Y10CsC4I18 in P-1, #2 by r2SCAN+rVV10 → total magnetic moment per atom 0.0 μB per atom
Ba6PN2 in C2/m by r2SCAN+rVV10 → total magnetic moment per atom 0.0 μB per atom
LaScIrO6 in P-31c by r2SCAN → total magnetic moment per atom 0.0 μB per atom
Zn3LaSr in Cmcm, #63 by r2SCAN → total magnetic moment per atom 0.0 μB per atom
C12H14IN6O2S in P-1 by r2SCAN+rVV10 → total magnetic moment per atom 0.0 μB per atom
In2Ba4O in P-1, #2 by r2SCAN → total magnetic moment per atom 0.0 μB per atom
Y4CN in Imma, #74 by r2SCAN → total magnetic moment per atom 0.0 μB per atom
AgYbFr2F6 in Fm-3m, #225 by r2SCAN → total magnetic moment per atom 0.1 μB per atom